DFT results

vdW-DF-C09 run on Sn3CdSe4 in C2/m finished: volume = 26.4 Å³/atom
MACE-MPA-0+D3(BJ) (machine-learned potential) run on NaBa4Sb3O in I4/mcm finished: shear modulus (Hill average) = 18.06 GPa, Young's modulus (Hill average) = 45.01 GPa, elastic constant C11 = 50.72 GPa, elastic constant C12 = 13.33 GPa, elastic constant C13 = 21.20 GPa, elastic constant C33 = 54.28 GPa
CHGNet 0.3.0 (machine-learned potential) run on Sc3Al2N5 in I4/mmm, +3.38% shear strain between [110] and [001] finished: energy relative to the unstrained cell = 2.390 meV/atom, shear stress = 2.923 GPa
SevenNet-l3i5 (machine-learned potential) run on ordered Ge1.5Si1.5N4 in C2 finished: energy of formation = -0.53 eV/atom
LDA+U run on V3InO6 in R3, spin-restricted finished: volume = 19.2 Å³/atom
PBE+U run on EuIr2Ga2 in P4/nmm finished: net moment = 0.00 μB/atom
PBE+D3(BJ) run on TiPt2Se3S3, 2D sheet (remark: doubtful) finished: ionization energy = 5.46 eV
rev-vdW-DF2 run on Al2S3 in Cc, on the lattice of Ga2S3 (remark: doubtful) finished: mean electron mass = 0.31 m_e